crystal; symmetry; expt.; theory; remark; result
HfNiRhAl; F-43m; -; DFT (r2SCAN); -; "interband imaginary permittivity ε″ at 3 eV 15; interband imaginary permittivity ε″ at 5 eV 15"
La-Ag-Ga compound LaAg4Ga8; I4/mmm; -; DFT (r2SCAN); -; electronic density of states at the Fermi level N(EF) 0.31 per eV per atom
SrCo2GeP; I4mm; -; DFT (r2SCAN); metallic, and in good metals electrons carry most of the heat; "κe (Wiedemann–Franz, 300 K) 27 W m⁻¹ K⁻¹; bulk modulus divided by modulus of rigidity 1.62; vl 5.13 km s⁻¹; transverse elastic wave velocity vt 2.99 km s⁻¹; average sound speed v_avg 3.31 km s⁻¹; characteristic Debye temperature Θ 383 K; κL,min 0.93 W m⁻¹ K⁻¹"
scandium carbide (Sc2C); Cmcm; -; DFT (r2SCAN); -; "spontaneous magnetization 0.039 T; spin polarization at EF -17 %"
Ag-Zn-Al compound AgZn2Al; R-3m; -; DFT (r2SCAN); -; "⟨V_Bader⟩(Ag) 17.2 Å³; ⟨V_Bader⟩(Zn) 15.8 Å³; ⟨V_Bader⟩(Al) 13.3 Å³"
lithium holmium yttrium telluride (Li3Ho2YTe6); C2/m; -; hybrid DFT (HSE06); 4f levels left out; computed bandgap 1.57 eV
C6H9N15O4; P-1; -; r2SCAN+rVV10; -; hole effective mass along the a axis 2.2 m_e
holmium osmium silicide (HoOs2Si2); I4/mmm; -; DFT (r2SCAN); -; "interband imaginary permittivity ε″ at 0.5 eV 46; interband imaginary permittivity ε″ at 0.75 eV 33; interband imaginary permittivity ε″ at 1 eV 24; interband imaginary permittivity ε″ at 1.25 eV 18; interband imaginary permittivity ε″ at 1.5 eV 12; interband imaginary permittivity ε″ at 2 eV 7.1"
monoclinic Ca2Nb2O7; -; refractive index 2.16 (single crystal, middle principal value); r2SCAN shifted to the HSE06 gap; -; "RI (λ = 589 nm, ⊥ ab plane) 2.12; a-axis refractive index at 589 nm 2.13; index of refraction for b-polarized light (589 nm) 2.18"
yttrium silver fluoride (YAg2F6); C2/m; -; DFT (r2SCAN); elastically unstable; elastic constant C46 10.8 GPa
NiMn2O6; P-31m; -; r2SCAN+U; -; "average net Bader charge per Ni atom 1.46 e; average net Bader charge per Mn atom 2.03 e; average net Bader charge per O atom -0.92 e"
lithium scandium telluride (LiSc2Te3); Immm; -; r2SCAN+rVV10; -; maximum ρλ over the transport axes 36.5 ×10⁻¹⁶ Ω m²
yttrium silver tin sulfide (YAgSnS4); Imma; -; r2SCAN with spin–orbit coupling; -; "hole-band spin splitting 0.00 meV; valence-band spin-splitting coefficient α 0.00 eV Å; spin splitting of the conduction band 0.00 meV; spin-splitting parameter α of the conduction band 0.00 eV Å"
Ni2PtGe4; R-3m; -; DFT (r2SCAN); -; "interband imaginary permittivity ε″ at 0.5 eV 52; interband imaginary permittivity ε″ at 0.75 eV 43; interband imaginary permittivity ε″ at 1 eV 25; interband imaginary permittivity ε″ at 1.25 eV 22; interband imaginary permittivity ε″ at 1.5 eV 21; interband imaginary permittivity ε″ at 2 eV 16"
Ta-Mn-Ni compound Ta2MnNi9; P4/mmm; -; DFT (r2SCAN); -; formation energy per atom -0.27 eV atom⁻¹
Ti4VAu3; P4/mmm; -; DFT (r2SCAN); -; "plasma frequency 3.80 eV; r.m.s. Fermi speed 3.08 ×10⁵ m/s; λ × ρ0 12.2 ×10⁻¹⁶ Ω m²; ωp,min 2.36 eV; maximum plasma frequency 4.34 eV; ρλ along the most favorable axis 9.63 ×10⁻¹⁶ Ω m²"
MgZr3PdPt2In2; Amm2; -; DFT (r2SCAN); -; DOS(EF) (with SOC) 0.41 per eV per atom
C6H6N4O4; P-1; -; r2SCAN+rVV10; -; valence-band separation Ev1 − Ev2 0.07 eV
Ca-Pt-Zn compound Ca3PtZn8; R-3m; -; DFT (r2SCAN); -; "interband imaginary permittivity ε″ at 0.5 eV 137; interband imaginary permittivity ε″ at 0.75 eV 64; interband imaginary permittivity ε″ at 1 eV 37; interband imaginary permittivity ε″ at 1.25 eV 24; interband imaginary permittivity ε″ at 1.5 eV 17; interband imaginary permittivity ε″ at 2 eV 22"
Ca-Au-Zn compound CaAu6Zn6; Immm; -; DFT (r2SCAN); -; "occupation n_5d per Au atom 9.8; mean energy of the filled gold 5d states measured from the Fermi level -4.81 eV; occupation n_3d per Zn atom 10; mean energy of the filled zinc 3d states measured from the Fermi level -7.84 eV"
lanthanum palladium gallium antimonide (La2Pd4GaSb3); P-4m2; -; DFT (r2SCAN); -; DOS(EF) (with SOC) 0.42 per eV per atom
cobalt iridium telluride (CoIrTe6); R-3; -; DFT (r2SCAN); -; "interband imaginary permittivity ε″ at 3 eV 20; interband imaginary permittivity ε″ at 5 eV 4.8"
Pa2N3F; C2/m; -; DFT (r2SCAN); -; "⟨V_Bader⟩(Pa) 15.8 Å³; ⟨V_Bader⟩(N) 13.1 Å³; ⟨V_Bader⟩(F) 10.8 Å³"
Ti-Mn-Ir-Al compound TiMnIrAl; I-4m2; -; DFT (r2SCAN); -; "rigidity modulus 68.7 GPa; elastic modulus 181 GPa; Poisson's ratio 0.32; D_calc 9.28 g cm⁻³; bulk modulus 164 GPa; Ranganathan–Ostoja-Starzewski anisotropy index 3.9"